| crystal | symmetry | functional | lowest optical phonon at the zone centre (negative if imaginary) [cm⁻¹] | mean electronic relative permittivity | long-wavelength refractive index (mean over directions) |
|---|---|---|---|---|---|
| KBiTe2 | R-3m | r²SCAN | 58.76 | 10.16 | 3.188 |